First-principles data

With r2SCAN+SOC, we obtain for YHI2 (#160) a VB spin splitting of 0.00 meV and a spin-orbit-induced spin splitting in the conduction band of 20 meV.